At the r2SCAN level, In substituting for Zn (10-fold site) in LuZn12 (C2/m) (1 in 24) shows an energy of substitution of 0.8 eV.
According to PBEsol, the (11-20) surface of Ti4GeC2Bi (P-6m2) (6.3 Å film) has a surface energy γ of 2.0 J/m2.
According to PBEsol+SOC, a (001)-oriented slab of Ce2S3 (~8 Å thick, outermost S replaced by Te) has a density of states within about 0.2 eV of the Fermi energy of 2.971 states/eV per atom, a largest atomic spin magnetic moment of 0.820 μB and a maximum on-site orbital magnetic moment (absolute value) of 0.745 μB.
At the r2SCAN level, the MgAg3Ga3 (10-11) surface (R-3m) (12.6 Å slab) shows a nearest-neighbor distance averaged over all atoms of 2.651 Å, a film thickness (nucleus to nucleus) of 9.817 Å and a shortest interatomic contact of 2.576 Å.
At the HSEsol level, neutral hydrogen in an interstitial position in CaCuW2O8 (P-1) (36-atom supercell) shows a computed ε(lowest unoccupied) − ε(highest occupied) of 0.448 eV, a total spin moment per cell of 2 μB and a largest atomic spin magnetic moment of 0.743 μB.
At the HSE06 level, the Heusler ScCu2Ga (110) surface (10.8 Å slab) shows a density of states within about 0.2 eV of the Fermi energy of 0.363 states/eV per atom.
According to PBEsol, the Sc3SeS2 (100) surface (Immm) (7.4 Å slab) has a surface energy γ of 1.1 J/m2.
According to HSE06, substitutional scandium on the zirconium site in Mg2ZrTiN4 (P2/m) (substitution level 1/4) has a computed largest gap near E_F of 1.580 eV and a computed ε(lowest unoccupied) − ε(highest occupied) of 0.000 eV.
At the MS-B86bl level, the In2PAs (11-20) surface (P-6m2) (3.9 Å slab) (remark: doubtful) shows a density of states within about 0.2 eV of the Fermi energy of 0.341 states/eV per atom.
At the SG4 level, substitutional mercury on the indium site (site 1 of 2) in Pd12In3Sn (P4/mmm) (substitution level 1/6) shows a density of states within about 0.4 eV of the Fermi energy of 0.760 states/eV per atom.
According to PBEsol, the SnS (010) surface (P212121) (8.9 Å slab) has an IP of 4.7 eV. Experimentally, SnS (Pnma) has an ionisation energy of 4.71 eV (single crystal, 300 K, XPS).
At the r2SCAN+SOC level, the LaRhSn (10-10) surface (P-62m) (6.4 Å slab) shows a work function φ of 2.5 eV.
According to PBEsol, the CaRhZn (110) surface (Pnma) (11.1 Å slab) has a computed E_g of 0.0 eV.
According to HSE06, substitutional bismuth on the selenium site in chalcopyrite CuBSe2 (12.5% Bi substitution) has a computed largest gap near E_F of 1.453 eV and a computed ε(lowest unoccupied) − ε(highest occupied) of 0.000 eV.
At the optB88-vdW level, the VPd2Au2 (110) surface (I4/mmm) (7.8 Å slab) shows a work function φ of 5.2 eV.
At the PBEsol level, substitutional mercury on the aluminum site (site 1 of 3) in Y2Au3Al4Sn (C222) (substitution level 1/12) (remark: doubtful: it relaxed to a cell whose proportions differ from the given one's by over 8%) shows a density of states within about 0.4 eV of the Fermi energy of 0.361 states/eV per atom.
At the r2SCAN level, the TiNb2V (110) surface (F-43m) (4.5 Å slab) (remark: doubtful: the cells may be in different spin or electronic states, so their differences needn't come from the stated change) shows a total magnetic moment per atom of 0.8 μB/atom.
According to r2SCAN0, In2GaPAs2 (P3m1) has a computed largest gap near E_F of 1.333 eV and a computed ε(lowest unoccupied) − ε(highest occupied) of 1.333 eV.
At the PET-OMat-S (machine-learned potential) level, a neutral iron antisite on the nickel site (site 3 of 3) in Fe3CoPtNi3 (Fmmm) (32-atom supercell, elemental reference states) shows an energy of formation of 0.3 eV.
At the rVV10 level, BaMgPt2Al (I-4m2) (remark: doubtful: it includes the strain energy of another functional's geometry) shows a formation energy from the elements of -0.9 eV per atom.
At the PBEsol+DMFT level, the MnFe2Ni (11-20) surface (P-6m2) (4.9 Å slab) (remark: doubtful: the cells may differ in a second way, such as a distortion that only some of them made, so their differences needn't come from the stated change) shows a max. long-lived d moment (PM state) of 3.904 μB and a max. d-shell μ_inst of 3.994 μB.
At the PBEsol level, a neutral nickel antisite on the gold site in Ni3AuC (Pm-3m) (35-atom supercell, elemental reference states) shows an energy of formation of 0.4 eV.
At the MACE-MPA-0 (machine-learned potential) level, substitutional zirconium on the palladium site in B20 PdAl (substitution level 1/16) shows an energy of substitution of 2.2 eV.
At the v2-sregTM level, a 2D slab of BSe (Fmm2) (1 ML) (remark: doubtful) shows a conduction-band effective mass of 0.27 m_0.
At the r2SCAN+rVV10 level, the (10-10) surface of PdNi5 (P-3m1) (4.4 Å film) shows a density of states within about 0.2 eV of the Fermi energy of 1.069 states/eV per atom, a DOS spin polarization near E_F of -73.04 % and a largest atomic spin magnetic moment of 1.038 μB.
According to r2SCAN, the Nb5Pd2 (100) surface (I4/mmm) (4.9 Å slab) has a nearest-neighbor distance averaged over all atoms of 2.703 Å, a film thickness (nucleus to nucleus) of 3.283 Å and a shortest interatomic contact of 2.653 Å.
According to LDA, a neutral platinum monovacancy (site 2 of 4) in Ca2MgPt7P3 (I-4m2) (26-atom supercell, elemental reference states) (remark: doubtful: it includes the strain energy of another functional's geometry) has an energy of formation of 1.9 eV.
At the BEEF-vdW level, the (10-10) surface of LaCuIn (P-62m) (6.4 Å film) shows a work function φ of 2.9 eV.
According to r2SCAN+D3(BJ)-ATM, substitutional chlorine on the nitrogen site in cubic InN (substitution level 1/16) (remark: doubtful: the moment doesn't fit the electron count, so bands are partly filled on this k-mesh) has a total spin moment per cell of 0.561 μB and a largest atomic spin magnetic moment of 0.021 μB.
At the vdW-DF3-opt1 level, substitutional cobalt on the nickel site (site 1 of 2) in Ni6AgIn4Bi (Imm2) (substitution level 1/18) shows a density of states within about 0.4 eV of the Fermi energy of 0.600 states/eV per atom.
According to SevenNet-0 (machine-learned potential), substitutional silicon on the aluminum site in Rh3CuAl2 (P4/mmm) (substitution level 1/8) has an energy of substitution of 0.1 eV.
At the SevenNet-l3i5 (machine-learned potential) level, a neutral selenium antisite on the sulfur site (site 2 of 3) in TaMoS3Se (R3m) (24-atom supercell, elemental reference states) (remark: doubtful: it includes the strain energy of another functional's geometry) shows an energy of formation of 0.5 eV.